Calculated properties

formula	case	method	remark	core-level O 1s binding energy (from the vacuum level, calibrated to one measured line) [eV]	core-level O 1s binding-energy shift (relative to the substrate's own line) [eV]
CH3-functionalized α-cristobalite SiO2(101) with 4.9 Si–CH3 sites/nm²	surface O atom (bonded to 2 Si; 1.7 Å below the surface's top heavy atom; one of 4 alike)	PBEsol ΔSCF on r2SCAN+rVV10 geometries	its lab check passed, but had no case like this	536.92	0.12